PBEsol ΔSCF on r²SCAN+rVV10 geometries predicts that a surface Ni atom (bonded to H and 4 Si, and to B of the adsorbate; 0.2 Å above the adsorbate-free surface's top heavy atom) beside reacted B2H6 (split into B2H5 (on Ni and Si) and H (on Si)) on clean NiSi(010) surface (indexed in Pnma with b as the shortest axis) (coverage 0.89 per nm²) (remark: its lab check passed, but had no case like this; the thin slab distorts; the surface is metastable, as it has a lower form; other products may be lower) has a nickel 2p3/2 core-electron binding energy shift (ΔCEBE) from the same level in the substrate of -0.62 eV.